Calculations on AgHg2ScSe4 (I-42m) (on the lattice of AgHg2AlSe4) with GW (G₀W₀@HSE06) yield a calculated bandgap of 1.74 eV.

With SOGGA11, we obtain for tetragonal magnesium cadmium mercury sulfide MgCdHg2S4 (I-42m) a V/N of 27.3 A^3/atom.

Calculations on Ga5N4Sb (R3m) with DFT-HSE06 yield a V/N of 14.4 A^3/atom.

Calculations on triclinic CsSnTeS2 (P1) with optB88-vdW yield a formation energy from the elements of -0.72 eV atom⁻¹.

Calculations on rhombohedral strontium iron silver oxide Sr2FeAgO6 (R-3) with AM05 yield a D(E) averaged from about 0.2 eV below to about 0.2 eV above E_F of 0.430 states/eV per atom, a spin polarisation near the Fermi level of -12.10 % and a maximum atom-resolved spin moment of 2.451 μB.

With PET-OMat-S (machine-learned potential), we obtain for orthorhombic Ag-Cu-Bi compound AgCu2Bi (Pmmn) (lattice parameters set to InCu2Bi values) (remark: without LO-TO splitting) a highest phonon wavenumber at q = 0 (without LO–TO splitting) of 208 cm^-1.

With PBEsol+U+SOC, we obtain for tetragonal La-Ir-Ga compound LaIr2Ga2 (I4/mmm) a calculated bandgap of 0.00 eV.

With GAM, we obtain for tetragonal Ta-Ni-Al compound TaNi2Al3 (P4/mmm) a frequency of the lowest Γ-point optical mode (negative values denote imaginary frequencies) of 116.5 cm^-1.